Calculated properties

crystal & space group & method & remark & highest optical phonon frequency at Γ [cm^-1] \\
\hline
intermetallic AuNiBi$_{2}$ & No. 164 & vdW-DF-C09 & without LO-TO splitting & 166 \\